DFT results

r²SCAN predicts that AgAu2Ba6Ni in R3 has a density of states at the Fermi level of 0.65 per eV per atom.
r²SCAN gives Ge3Mn2RuSc3 in Amm2 a Sc 3d projected DOS at the Fermi level (states/eV per Sc atom) of 0.61, a Mn 3d projected DOS at the Fermi level (states/eV per Mn atom) of 0.76, a Ru 4d projected DOS at the Fermi level (states/eV per Ru atom) of 0.63, a Ge 4s projected DOS at the Fermi level (states/eV per Ge atom) of 0.012 and a Ge 4p projected DOS at the Fermi level (states/eV per Ge atom) of 0.15.
r²SCAN predicts that AuC2Nb4Se in P-6m2 has a mean Nb Bader volume of 12.8 Å^3, a mean Au Bader volume of 23.9 Å^3, a mean C Bader volume of 11.7 Å^3 and a mean Se Bader volume of 20.6 Å^3.
r²SCAN predicts that Li2SnZn in Fm-3m has a number of electrons in occupied 3d states per Zn atom of 10, a barycentre of the filled part of the Zn 3d band referenced to the Fermi energy of -7.46 eV, a number of electrons in occupied 5s states per Sn atom of 1.6, a barycentre of the filled part of the Sn 5s band referenced to the Fermi energy of -7.34 eV, a number of electrons in occupied 5p states per Sn atom of 3.9 and a barycentre of the filled part of the Sn 5p band referenced to the Fermi energy of -2.29 eV.
r²SCAN predicts that CaHfO6Te in P-31c has an in-plane electron effective mass m*ab of 0.56 m₀ and a conduction-band effective mass along c of 1.8 m₀.
r2SCAN+U predicts that CuNiO2 in P63/mmc has an unscreened Drude plasma energy of 3.09 eV, a minimum unscreened ħω_p over polarizations of 2.80 eV, a lowest plasmon excitation energy of 1.45 eV, an energy width of the transparent range above the plasmon of 0.00 eV, a localized surface plasmon resonance quality factor −ε1/ε2 at 633 nm of 0.08 and an opaque-surface solar absorptance α_sol of 62 %.
r²SCAN predicts that F6MgRa2 in I4/mmm has a ΔE_hull of 0.0 meV per atom, an atomisation energy per atom of 5.11 eV per atom, a ρ of 6.91 g cm⁻³ and a spin-orbit-corrected formation energy per atom of -4.006 eV per atom.
r²SCAN predicts that N12Pa6U in R-3 has a mean atoms-in-molecules (AIM) charge on Pa of 2.62 e, a mean atoms-in-molecules (AIM) charge on U of 2.56 e and a mean atoms-in-molecules (AIM) charge on N of -1.53 e.
r2SCAN+rVV10 shifted to the HSE06 gap predicts that Ca(SeH)I in P63mc has a direct absorption onset at α = 1 μm⁻¹ of 4.85 eV, a calculated absorption onset relative to the band gap of 0.33 eV, a direct absorption onset at α = 10 μm⁻¹ of 5.11 eV, a direct-transition absorption coefficient α(589 nm) of 0.00 per μm and a photovoltaic efficiency limit of a 0.5 μm film from direct optical transitions of 0.0 %.
r2SCAN+rVV10 predicts that ClCrS in R3m has a μ0M of 0.59 T.
r2SCAN shifted to the HSE06 gap predicts that KO3RbZr in C2/c has a refractive index n along [100] at λ = 589 nm of 1.71, a RI (λ = 589 nm, ⊥ ab plane) of 1.77 and a RI at 589 nm (along b) of 1.79.
r²SCAN predicts that B6RhSc2 in Pbam has an unscreened Drude plasma energy of 2.50 eV, a minimum unscreened ħω_p over polarizations of 2.40 eV, a lowest plasmon excitation energy of 21.99 eV, an opaque-surface solar absorptance α_sol of 51 %, a visible transmittance T_vis at a film thickness of 10 nm of 26 % and a hyperbolic bandwidth of 0.00 eV.
r²SCAN gives BHfRu3 in Pm-3m a bulk modulus of 260 GPa.
r2SCAN+rVV10 predicts that SrTi3Bi4 in Fmmm has a perceptual lightness L* of 75, a CIELAB red-green coordinate a* of 3, a CIELAB yellow-blue coordinate b* of 5 and a CIELAB chroma C* of 6.
r2SCAN+rVV10 shifted to the HSE06 gap predicts that C12H14O16Zn3 in P-1 has a refractive index at 589 nm for light polarized at 39° to a of 1.55, a 589 nm refractive index for polarization 41° off the c-axis of 1.64 and a n(589 nm) at 40° from the b axis of 1.71.
r²SCAN predicts that tetragonal MnFeAs in P4/nmm has a μ0M of 0.74 T and a spin polarization at the Fermi level of -54 %.